Simulation summary

interstitial H near the interface of GeO2 on Ge(110), 5.6 Å into the amorphous GeO2 from interface 2, bonded to 1 O at charge +1, bonded to 1 O at charge -1 by HSE06 (remark: one site in one model) => net magnetic moment (spin only) in charge state +1 0.00 μB, nearest-neighbour distance of the H atom (H–O), q = +1 0.999 Å, Q(H) from IAO analysis, charge state +1 0.41 e
C_i near the SiO2/4H-SiC(1-100) interface, 1.0 Å into the amorphous SiO2 from interface 2, bonded to 1 C + 3 Si at charge +2, bonded to 1 C + 2 Si at charge -2 by HSE06 (remark: one site in one model; the defect moves or rebonds away from this site) => net magnetic moment (spin only) in charge state 0 0.00 μB, nearest-neighbour distance of the C atom (C–O), q = 0 1.218 Å, Q(C) from IAO analysis, charge state 0 0.58 e